Simulation summary

We ran DFT-r2SCAN on an Si2=N• dangling bond near the Si3N4/Si(001) interface (1.6 Å into the amorphous Si3N4 from interface 1, total charge -1, reaction: N-H + H in a bond of the channel → bare N + H2) (remark: one path at one site in one model; the bonds that change differ from those named; only H's modes are counted; not checked against measurements) and found that its zero-point energy contribution to the forward reaction barrier for hydrogen (¹H) is -0.185 eV, its ZPE correction to the forward barrier (D) is -0.131 eV, its zero-point energy correction to the reverse barrier for hydrogen is -0.083 eV, its zero-point contribution to the barrier of the back reaction with deuterium is -0.059 eV, its zero-point energy of the products minus that of the reactants, with hydrogen is -0.102 eV and its ZPE correction to the reaction energy (D) is -0.072 eV.
When nitrogen vacancy near the Al2O3/Al0.25Ga0.75N(0001) interface (4.0 Å into the Al0.25Ga0.75N from interface 1, the Ga face, (0001), of Al0.25Ga0.75N against Al2O3, total charge +1, reaction: the N vacancy + H2 → 2 H on its cations) is calculated with DFT-r2SCAN (remark: one path at one site in one model; the H2 is bound to the site; the start was held apart, and is no minimum; a doubtful saddle; no saddle lies above both ends; only H's modes are counted; not checked against measurements), the zero-point energy contribution to the forward reaction barrier for hydrogen (¹H) is 0.000 eV, the ZPE correction to the forward barrier (D) is 0.000 eV, the zero-point energy correction to the reverse barrier for hydrogen is 0.035 eV, the zero-point contribution to the barrier of the back reaction with deuterium is 0.025 eV, the zero-point energy of the products minus that of the reactants, with hydrogen is -0.035 eV and the ZPE correction to the reaction energy (D) is -0.025 eV.
When an unsaturated bond on a Si atom bonded to three other Si atoms, close to the interface of Al2O3 on Si(001) (0.5 Å into the Si from interface 2, the lower (001) face of Si against Al2O3, total charge -1, reaction: Si-H + H in a bond of the channel → bare Si + H2) is calculated with DFT-r2SCAN (remark: one path at one site in one model; the bonds that change differ from those named; only H's modes are counted; the same calculation in HSE06 missed its lab check), the zero-point energy contribution to the forward reaction barrier for hydrogen (¹H) is -0.119 eV, the ZPE correction to the forward barrier (D) is -0.084 eV, the zero-point energy correction to the reverse barrier for hydrogen is -0.073 eV, the zero-point contribution to the barrier of the back reaction with deuterium is -0.052 eV, the zero-point energy of the products minus that of the reactants, with hydrogen is -0.046 eV and the ZPE correction to the reaction energy (D) is -0.032 eV.
We ran DFT-r2SCAN on an O vacancy near the interface of SiO2 on Si(110) (5.0 Å into the amorphous SiO2 from interface 1, total charge 0, reaction: Si-Si + a free H atom → Si• + H-Si, or a bridge of H) (remark: one path at one site in one model; only H's modes are counted, with one too many at the saddle; not checked against measurements) and found that its zero-point energy contribution to the forward reaction barrier for hydrogen (¹H) is 0.112 eV, its ZPE correction to the forward barrier (D) is 0.079 eV, its zero-point energy correction to the reverse barrier for hydrogen is -0.078 eV, its zero-point contribution to the barrier of the back reaction with deuterium is -0.055 eV, its zero-point energy of the products minus that of the reactants, with hydrogen is 0.191 eV and its ZPE correction to the reaction energy (D) is 0.135 eV.
We ran DFT-r2SCAN on the dangling orbital on indium coordinated by two As and one O in the vicinity of the interface that Al2O3 forms with the In-terminated (001) surface of InAs (0.7 Å into the InAs from interface 2, the lower cation-terminated (001) face of InAs against Al2O3, total charge 0, reaction: among the atoms of In• + HF, a step that breaks In-As and F-H and forms In-O, In-H and Al-F) (remark: one path at one site in one model; a more direct path may be much lower; only H's modes are counted; not checked against measurements) and found that its zero-point energy contribution to the forward reaction barrier for hydrogen (¹H) is -0.125 eV, its ZPE correction to the forward barrier (D) is -0.089 eV, its zero-point energy correction to the reverse barrier for hydrogen is -0.111 eV, its zero-point contribution to the barrier of the back reaction with deuterium is -0.079 eV, its zero-point energy of the products minus that of the reactants, with hydrogen is -0.014 eV and its ZPE correction to the reaction energy (D) is -0.010 eV.
When an O vacancy near the interface of orthorhombic HfO2(100) on amorphous SiO2 (0.3 Å into the orthorhombic HfO2 from interface 1, total charge +2, reaction: H in the O vacancy + H on a nearby anion → the vacancy + H2) is calculated with DFT-r2SCAN (remark: one path at one site in one model; an end point may not be fully relaxed; more than one step, with one saddle converged; the path dips below its end; only H's modes are counted, with one too many at the saddle; not checked against measurements), the zero-point energy contribution to the forward reaction barrier for hydrogen (¹H) is -0.016 eV, the ZPE correction to the forward barrier (D) is -0.012 eV, the zero-point energy correction to the reverse barrier for hydrogen is 0.107 eV, the zero-point contribution to the barrier of the back reaction with deuterium is 0.075 eV, the zero-point energy of the products minus that of the reactants, with hydrogen is -0.123 eV and the ZPE correction to the reaction energy (D) is -0.087 eV.
We ran DFT-r2SCAN on a normal Ga–O bond near the Al2O3/In0.5Ga0.5As interface on the (110) face (0.0 Å into the amorphous Al2O3 from interface 1, the upper (110) face of In0.5Ga0.5As against Al2O3, total charge 0, reaction: Ga-O + H2 → Ga-H + H-O) (remark: one path at one site in one model; only H's modes are counted; not checked against measurements) and found that its zero-point energy contribution to the forward reaction barrier for hydrogen (¹H) is 0.000 eV, its ZPE correction to the forward barrier (D) is 0.000 eV, its zero-point energy correction to the reverse barrier for hydrogen is -0.128 eV, its zero-point contribution to the barrier of the back reaction with deuterium is -0.091 eV, its zero-point energy of the products minus that of the reactants, with hydrogen is 0.128 eV and its ZPE correction to the reaction energy (D) is 0.091 eV.
We ran DFT-r2SCAN on a single O vacancy in the near-interface region of an amorphous SiO2/(-201)-oriented β-Ga2O3 structure (1.7 Å into the β-Ga2O3 from interface 1, total charge +1, reaction: H in the O vacancy → the vacancy + H on a nearby anion) (remark: one path at one site in one model; only H's modes are counted; not checked against measurements) and found that its zero-point energy contribution to the forward reaction barrier for hydrogen (¹H) is -0.066 eV, its ZPE correction to the forward barrier (D) is -0.047 eV, its zero-point energy correction to the reverse barrier for hydrogen is -0.163 eV, its zero-point contribution to the barrier of the back reaction with deuterium is -0.115 eV, its zero-point energy of the products minus that of the reactants, with hydrogen is 0.097 eV and its ZPE correction to the reaction energy (D) is 0.069 eV.
When the reaction RuCp2* → Ru(cyclo[CCHCHCHCH])(Cp)* + H* on Ru(0001) precovered with 10.1 O per nm² (lateral cell area: 1.59 nm²) is calculated with rev-vdW-DF2 (remark: the barrier may be too low, as DFT didn't follow the whole path), the ZPE correction to the forward barrier is -0.08 eV.
When an O vacancy near the interface of amorphous Al2O3 on amorphous SiO2 (2.1 Å into the amorphous Al2O3 from interface 1, total charge 0, reaction: the O vacancy + H2 → 2 H on its cations) is calculated with DFT-r2SCAN (remark: one path at one site in one model; the top is that of another move than the named bonds'; a lower spin state wasn't relaxed; only H's modes are counted, with one too many at the saddle; not checked against measurements), the zero-point energy contribution to the forward reaction barrier for hydrogen (¹H) is 0.003 eV, the ZPE correction to the forward barrier (D) is 0.002 eV, the zero-point energy correction to the reverse barrier for hydrogen is -0.034 eV, the zero-point contribution to the barrier of the back reaction with deuterium is -0.024 eV, the zero-point energy of the products minus that of the reactants, with hydrogen is 0.037 eV and the ZPE correction to the reaction energy (D) is 0.026 eV.
When a Si dangling bond (backed by two Si and one O) near the interface of HfO2 on Si(001) (0.4 Å into the Si from interface 1, the upper (001) face of Si against HfO2, total charge 0, reaction: Si• + H2S → Si-SH + H) is calculated with DFT-r2SCAN (remark: one path at one site in one model; the bonds that change differ from those named; the released atom ends up bonded, not free; only H's modes are counted; not checked against measurements), the zero-point energy contribution to the forward reaction barrier for hydrogen (¹H) is -0.158 eV, the ZPE correction to the forward barrier (D) is -0.111 eV, the zero-point energy correction to the reverse barrier for hydrogen is -0.034 eV, the zero-point contribution to the barrier of the back reaction with deuterium is -0.024 eV, the zero-point energy of the products minus that of the reactants, with hydrogen is -0.124 eV and the ZPE correction to the reaction energy (D) is -0.088 eV.
When threefold-coordinated Si with back bonds to one Ge, one O and one Si near the interface of HfO2/SiO2 on Si-strained Si0.75Ge0.25(001) (0.6 Å into the Si0.75Ge0.25 from interface 1, the upper (001) face of Si0.75Ge0.25 against SiO2, total charge -1, reaction: Si-H + H in a bond of the channel → bare Si + H2) is calculated with DFT-r2SCAN (remark: one path at one site in one model; the bonds that change differ from those named; only one step of a longer route, starting from an intermediate; only H's modes are counted, with one too many at the saddle; the same calculation in HSE06 missed its lab check), the zero-point energy contribution to the forward reaction barrier for hydrogen (¹H) is -0.131 eV, the ZPE correction to the forward barrier (D) is -0.093 eV, the zero-point energy correction to the reverse barrier for hydrogen is -0.093 eV, the zero-point contribution to the barrier of the back reaction with deuterium is -0.066 eV, the zero-point energy of the products minus that of the reactants, with hydrogen is -0.038 eV and the ZPE correction to the reaction energy (D) is -0.027 eV.
When the reaction Ti(N(CH3)2)3(Cp)* → Ti(N(CH3)2)2(Cp)* + N(CH3)2* on N/Ti-terminated TiN(100) is calculated with rev-vdW-DF2, the ZPE correction to the forward barrier is -0.01 eV.
When an N vacancy near the interface of Si3N4 on the polar faces of Al0.25Ga0.75N (3.4 Å into the amorphous Si3N4 from interface 1, the metal face, (0001), of Al0.25Ga0.75N against Si3N4, total charge +1, reaction: the N vacancy + H2 → 2 H on its cations) is calculated with DFT-r2SCAN (remark: one path at one site in one model; only H's modes are counted; not checked against measurements), the zero-point energy contribution to the forward reaction barrier for hydrogen (¹H) is 0.004 eV, the ZPE correction to the forward barrier (D) is 0.003 eV, the zero-point energy correction to the reverse barrier for hydrogen is -0.060 eV, the zero-point contribution to the barrier of the back reaction with deuterium is -0.042 eV, the zero-point energy of the products minus that of the reactants, with hydrogen is 0.064 eV and the ZPE correction to the reaction energy (D) is 0.045 eV.